Computed values

Compound	Space group	System	Functional	Mean density of states in a window of roughly ±0.2 eV centred on E_F [states/eV per atom]
TaSi3C4	P3m1, no. 156	(11-20) surface plane, 7.8 Å thick	RPBE	0.164
TiVSi4	Amm2, no. 38	(010) surface plane, 5.1 Å thick	LDA	0.744